DFT results

orthorhombic Cu₄CrFeSi₂Se₈ (space group Amm2, no. 38); r2SCAN; magnetization M: 0.50 Bohr magnetons per atom
trigonal Rh₇Ni₂ (space group P3̄1m, no. 162), (101̄0) surface plane, 7.9 Å thick film; vdW-DF-C09; magnetization M: 0.18 Bohr magnetons per atom
MgAgAs-type TmAuSn; LDA (VWN); magnetization M: 0.49 Bohr magnetons per atom
CaCoF4 (space group I41/a), (001) surface, 8.2 Å film; r²SCAN+rVV10; magnetization M: 0.50 Bohr magnetons per atom
cubic MnGa₁₂ (space group Im3̄, no. 204); r2SCAN; magnetization M: 0.22 Bohr magnetons per atom
Mg4MnPd5 (space group P4/mmm), (110) surface, 4.3 Å film; r²SCAN+rVV10 (remark: not the ground state); magnetization M: 0.48 Bohr magnetons per atom
cubic Ti₃AlIr₄Co₁₆ (space group P4̄3m, no. 215); r2SCAN (remark: doubtful); magnetization M: 1.17 Bohr magnetons per atom
Fe₂Ge, slab cut parallel to the (110) plane, thickness of about 11 Å, with substitution of the outermost Fe by Ru; HISS; magnetization M: 1.39 Bohr magnetons per atom
monoclinic Fe₄Pt₃Pd₂ (space group C2/m, no. 12); TM; magnetization M: 1.56 Bohr magnetons per atom
tetragonal SmRh₂B₂C (space group I4/mmm, no. 139); HSE06; magnetization M: 0.85 Bohr magnetons per atom
RuIrCo3 (space group Imm2), (010) surface, 3.5 Å film; vdW-DF-cx; magnetization M: 0.93 Bohr magnetons per atom
tetragonal USbSe (space group P4/nmm, no. 129), (100) surface plane, 6.1 Å thick film; HSE06; magnetization M: 0.78 Bohr magnetons per atom